Simulation summary

Compound  Theory  Remark  Result
elementary step Co(CO)2(NO)* → Co(CO)(NO)* + CO* on CoAl(110) with mixed Al/Co termination  RPBE//rev-vdW-DF2  -  activation barrier relative to the adsorbed reactant 0.27 eV
reaction Ti(C2H5)CpCl2* → TiCpCl2* + C2H5* on Al-terminated γ-TiAl(110)  RPBE//rev-vdW-DF2  may include the slab's own magnetism; the program warned about an electronic state; the barrier may be far too high, as the path may not begin at the reactant's lowest pose  activation barrier relative to the adsorbed reactant 0.92 eV
CHCO* dissociation into CH* and CO* on Pt(111)  optB88-vdW//rev-vdW-DF2  the same calculation in rev-vdW-DF2 missed its lab check  activation barrier relative to the adsorbed reactant 0.79 eV
elementary step AlH3* + * → AlH2* + H* on Rh(111)  optB88-vdW//rev-vdW-DF2  the same calculation in rev-vdW-DF2 missed its lab check  activation barrier relative to the adsorbed reactant 0.05 eV; E_a,app (from the gas-phase reactant) -3.54 eV
elementary step *RuO → *Ru + *O on Ru(10-15)  rev-vdW-DF2  this method missed its lab check  activation barrier relative to the adsorbed reactant 0.81 eV
SiH3F* → SiH2F* + H* on Co/Si-terminated CoSi(100)  optB88-vdW//rev-vdW-DF2  the same calculation in rev-vdW-DF2 missed its lab check; it probably has a faster way to split  activation barrier relative to the adsorbed reactant 0.24 eV; E_a,app (from the gas-phase reactant) -0.86 eV
reaction CCCHCHCC* → CHCHCC* + C2* on Si/Ti-terminated C54-TiSi2(131) (axes a < b < c)  r2SCAN+rVV10//rev-vdW-DF2  the same calculation in rev-vdW-DF2 missed its lab check; the saddle has no imaginary mode on a rigid slab; a much lower path may exist; the saddle is mainly another motion than the bond's breaking  activation barrier relative to the adsorbed reactant 1.78 eV
surface reaction CH3N(a) → CH2N(a) + H(a) on the Si termination of hexagonal MoSi2(10-11)  optB88-vdW//rev-vdW-DF2  the same calculation in rev-vdW-DF2 missed its lab check  activation barrier relative to the adsorbed reactant 0.91 eV